[Boltzmann equation in r²SCAN+rVV10] LaRhI [P-3m1], temperature: 30 (remark: without scattering by electrons): mean lattice thermal conductivity at 30 K by the Boltzmann equation in r2SCAN = 44.57 W/(m K), lattice thermal conductivity in its worst direction at 30 K by the Boltzmann equation in r2SCAN = 8.81 W/(m K), ratio of the best direction's lattice thermal conductivity to the worst's at 30 K by the Boltzmann equation in r2SCAN = 7.08